Simulation summary

Compound  System  Functional  Bader charge on W in the ground state [e]  W Bader charge (core-hole state, incl. hole charge) [e]
adsorbate-free W (110) facet  surface W atom (bonded to 10 W, and to O of the adsorbate; 0.1 Å above the adsorbate-free surface's top heavy atom) beside intact adsorbed BuOH, coverage 0.88 per nm²  r2SCAN on r2SCAN+rVV10 geometries  0.23  -0.34